## Mn2FeCoNi12 (space group I4/mmm)
PET-OMat-S (machine-learned potential) results
average volume per atom: 11.1 Å³ per atom

## HfWCSi (space group R3m, no. 160), -0.8% biaxial strain in the (0001) plane
GGA-PBEsol results
average volume per atom: 13.9 Å³ per atom

## InGaAlP3 (space group P3m1, no. 156), +1% biaxial strain in the (0001) plane
GFN1-xTB (tight binding) results
average volume per atom: 23.4 Å³ per atom

## SrCu4CTe (space group R3m, no. 160)
PET-MAD-S 1.6 (machine-learned potential) results
average volume per atom: 16.5 Å³ per atom

## ordered Hf0.5Zr0.5 (space group P-6m2, no. 187)
GGA-PBEsol results
average volume per atom: 22.1 Å³ per atom

## ordered W0.5Mo0.5Ge0.5Si1.5 (space group Cm, no. 8), +1% biaxial strain in the (001) plane
GGA-PBEsol results
average volume per atom: 13.9 Å³ per atom

## ordered Si0.5Ge0.4Sn0.1 (space group R3m, no. 160), at 1 GPa
GGA-PBEsol results
average volume per atom: 22.0 Å³ per atom

## WTiO4 (space group Cmmm), +2% uniaxial strain along [001]
GGA-PBEsol results
average volume per atom: 10.8 Å³ per atom